Calculated properties

Ni2GeSi (Pmn21), uniaxial ε_[010] = +2%, ε⊥ = 0 by PW91 -> calculated band gap Eg 0.00 eV
CrTiZrN3 (Imm2), +2% equibiaxial strain in (001) by DFT-PBE -> largest Cr–ligand distance in the first coordination shell 2.243 Å, out-of-plane strain normal to (001) -1.463 %
HfSF2 (P4/mmm) by AM05 -> C33 352.0 GPa, C44 25.67 GPa, Poisson's ratio from the Hill-averaged bulk and shear moduli 0.295, polycrystalline longitudinal elastic wave velocity vl 5.809 km/s, vt (polycrystal) 3.131 km/s, ΘD (elastic) 380.3 K
InGa3Se3S (P3m1) by PBE+D3(BJ) -> average electron effective mass 0.12 m₀